Simulation summary

* VWMo2Si8 (010) (Cmm2, no. 35), 3.9 Å film: GGA-PBEsol surface energy per unit area 2.57 J/m2
* Hf3Rh2PdAl3 (10-10) (P-62m, no. 189), 12.3 Å film: PET-OMat-S (machine-learned potential) surface energy per unit area 1.84 J/m2
* LaFeGe3 (I4mm), (100) surface, 6.5 Å film: AM05 (remark: doubtful: it includes the strain energy of another functional's geometry) surface energy per unit area 1.28 J/m2
* ScCuIn (11-20) (P63/mmc, no. 194), 4.5 Å film: GGA-PBEsol surface energy per unit area 1.38 J/m2
* TiAl2 (001) (I41/amd, no. 141), 6.0 Å film: GGA-PBEsol surface energy per unit area 1.76 J/m2
* TaMoB (001) (Cmcm, no. 63), 4.7 Å film: SevenNet-0 (machine-learned potential) surface energy per unit area 2.97 J/m2
* U2RhC2 (I4/mmm), (001) surface, 12.3 Å film: optB86b-vdW (remark: doubtful: it includes the strain energy of another functional's geometry) surface energy per unit area 2.36 J/m2
* Mg3SnSe4 (100) (I-42m, no. 121), 9.2 Å film: r²SCAN+D3(BJ) surface energy per unit area 0.95 J/m2
* MgYAl4 (P-3m1), (10-10) surface, 9.5 Å film: HSEsol (remark: doubtful: it includes the strain energy of another functional's geometry) surface energy per unit area 1.13 J/m2
* CaNiRuGe2 (100) (I-4m2, no. 119), 4.0 Å film: r²SCAN surface energy per unit area 1.50 J/m2
* SrCa2Ga2 (100) (P4/mbm, no. 127), 12.3 Å film: HSE06 (remark: doubtful: it includes the strain energy of another functional's geometry) surface energy per unit area 0.68 J/m2
* NaBGeO4 (100) (I-4, no. 82), 12.1 Å film: SevenNet-0 (machine-learned potential) surface energy per unit area 1.27 J/m2
* Cd5Se3Te2 (R3m), (010) surface, 4.4 Å film: GGA-PBEsol surface energy per unit area 0.24 J/m2
* Ta4Ga2C (100) (Pbam, no. 55), 7.2 Å film: GAM (remark: doubtful: it includes the strain energy of another functional's geometry) surface energy per unit area 2.59 J/m2
* Zr2N (001) (I41/amd, no. 141), 11.9 Å film: PET-OMat-S (machine-learned potential) surface energy per unit area 1.59 J/m2
* Ba2Mg6In (C2/m), (100) surface, 15.9 Å film: r²SCAN+D3(BJ) surface energy per unit area 0.59 J/m2
* Ga3NPSb (010) (Cm, no. 8), 7.5 Å film: HISS (remark: doubtful: it includes the strain energy of another functional's geometry) surface energy per unit area 0.46 J/m2
* Tl2Cu2SnSe4 (110) (Fmm2, no. 42), 4.0 Å film: GGA-PBEsol surface energy per unit area 0.27 J/m2
* PtNi5 (P4/mmm), (101) surface, 12.5 Å film: LDA (remark: doubtful: it includes the strain energy of another functional's geometry) surface energy per unit area 2.99 J/m2
* aluminum nitride (110) (P42/mnm, no. 136), 9.4 Å film: LDA (remark: doubtful: it includes the strain energy of another functional's geometry) surface energy per unit area 2.63 J/m2
* Mg3Zn2Sn (110) (P4/mmm, no. 123), 9.4 Å film: PET-MAD-S 1.6 (machine-learned potential) surface energy per unit area 0.67 J/m2
* Hf2Mo2C3 (001) (C2/m, no. 12), 5.2 Å film: PET-MAD-S 1.6 (machine-learned potential) surface energy per unit area 2.35 J/m2
* Nb6Mn5Ru (001) (Immm, no. 71), 19.4 Å film: GGA-PBEsol surface energy per unit area 2.84 J/m2
* dicopper tin trisulfide (010) (Imm2, no. 44), 5.7 Å film: LDA (remark: doubtful: it includes the strain energy of another functional's geometry) surface energy per unit area 0.49 J/m2
* InAl3As2Sb2 (R3m), (11-20) surface, 8.5 Å film: GGA-PBEsol surface energy per unit area 0.59 J/m2
* Sc3NiGa3Ge2 (P-62m), (10-10) surface, 5.7 Å film: HSEsol (remark: doubtful: it includes the strain energy of another functional's geometry) surface energy per unit area 1.29 J/m2
* Pt3Ni (100) (I4/mmm, no. 139), 5.7 Å film: MEAM (force field) surface energy per unit area 2.17 J/m2
* MgLaGa2Al (100) (I-4m2, no. 119), 8.6 Å film: HSE06 (remark: doubtful: it includes the strain energy of another functional's geometry) surface energy per unit area 1.12 J/m2
* La2PtSe (R-3m), (11-20) surface, 12.4 Å film: r²SCAN+SOC (remark: doubtful: it includes the strain energy of another functional's geometry) surface energy per unit area 0.97 J/m2
* NiGaF6 (10-10) (R-3, no. 148), 5.6 Å film: GGA-PBEsol surface energy per unit area 0.57 J/m2
* Ag2PdSn (P-6m2), (11-20) surface, 7.5 Å film: PET-OMAD-S (machine-learned potential) surface energy per unit area 0.71 J/m2
* CdGa2HfO6 (11-20) (P-3m1, no. 164), 5.1 Å film: r²SCAN+D3(BJ)-ATM surface energy per unit area 1.17 J/m2